| formula | symmetry | case | method | remark | result |
|---|---|---|---|---|---|
| CrMnAs₂ | Pmn2₁, No. 31 | - | HSE06 | doubtful: it relaxed to a cell whose proportions differ from the given one's by over 8% | density of states within about 0.2 eV of the Fermi level 0.245 states/eV per atom; spin polarisation near the Fermi level 88.98 %; largest spin moment on one atom 4.157 μB |
| ZnNbF₆ | Fm-3m, No. 225 | -0.5% biaxial strain in the (001) plane | TM | doubtful: the average over energy may be far from the value at the Fermi level itself, and can even change the other way | density of states within about 0.2 eV of the Fermi level 1.831 states/eV per atom |
| Hf₂SnS₄Se₂ | P3m1, No. 156 | - | rev-vdW-DF2 | - | hole mass (harmonic mean over directions) 0.316 m_e; median energy of the optical transitions 3.976 eV |
| Ti3VN4 | Cmmm | -2.25% biaxial strain in the (001) plane | r2SCAN | - | volume 9.0 Å³ per atom |
| C₈H₁₈N₄O₆ | P2₁/c, No. 14 | - | DD-PBE0 | - | calculated smallest direct gap 7.562 eV |
| Cs2Cd2AsBi | P4mm | - | TM | - | formation energy -0.37 eV per atom |
| CsAlAsH | P3m1, No. 156 | - | SCAN | - | mean electron effective mass 0.21 electron masses |
| Co₅PdGe₃ | Amm2, No. 38 | - | HSE06 | - | density of states within about 0.2 eV of the Fermi level 0.193 states/eV per atom; spin polarisation near the Fermi level 28.26 %; largest spin moment on one atom 1.802 μB |
| MnRuSi | Cm, No. 8 | on the lattice of MnFeSi | PBEsol | - | net magnetic moment 0.00 μB per atom |
| Ge₃Sn₄ | P-3m1, No. 164 | - | PET-OMAD-S (machine-learned potential) | - | volume 24.3 Å³ per atom |
| LaOs₂Zn₂C | P4/mmm, No. 123 | - | HSE06 | - | bulk modulus 174 GPa |
| Li2InNiF8 | Cmmm | - | r2SCAN | - | net magnetic moment 0.08 μB per atom |
| ordered NbW₀.₅Mo₂.₅ | Imm2, No. 44 | - | HSE06 | - | calculated band gap 0.00 eV |
| Ni3Ga | I4/mmm | - | CHGNet 0.3.0 (machine-learned potential) | doubtful: it relaxed to a cell whose proportions differ from the given one's by over 8% | elastic constant C44 53.84 GPa; Poisson's ratio (Hill average) 0.412; longitudinal speed of sound in a polycrystal 4.915 km/s; transverse speed of sound in a polycrystal 1.898 km/s; elastic Debye temperature 284.8 K |
| V₆MnCo | Cmmm, No. 65 | P4/mmm order | r²SCAN+rVV10 | - | volume 12.1 Å³ per atom |
| Nb₂MoNi | Fm-3m, No. 225 | on the lattice of Nb2MoRu | PET-OMat-S (machine-learned potential) | - | bulk modulus 160 GPa |
| delafossite AgInO₂ | R-3m, No. 166 | -2% biaxial strain in the (11-20) plane | LDA | - | mean electron effective mass 0.31 electron masses |
| FeNi₂Ga | P4/mmm, No. 123 | - | LDA | - | volume 10.9 Å³ per atom |
| Ga₅N₂PAs₂ | R3m, No. 160 | -1.6% biaxial strain in the (0001) plane | PBEsol | - | density of states within about 0.2 eV of the Fermi level 0.052 states/eV per atom; energy relative to the unstrained cell 5.413 meV/atom; mean in-plane stress, positive in tension -3.204 GPa |
| La2YAg | I4/mmm | - | PET-OMat-S (machine-learned potential) | - | bulk modulus 34 GPa |
| Ag7Cu | C2/m | - | HISS | - | volume 17.1 Å³ per atom |
| Pd₈AuGe₂ | C2/m, No. 12 | +1.5% biaxial strain in the (001) plane | MACE-MPA-0 (machine-learned potential) | - | volume 15.9 Å³ per atom |
| WTi2Al3 | Amm2 | +2.4% uniaxial strain along [001] | r2SCAN | - | lattice constant a 4.056 Å; lattice constant b 3.664 Å; lattice constant c 12.71 Å; density 6.338 g/cm³; mean distance to the nearest neighbour 2.733 Å; shortest distance from W to its first shell of neighbours 2.733 Å |
| Bi2S2Se | R-3m | - | vdW-DF3-opt2 | - | volume 26.8 Å³ per atom |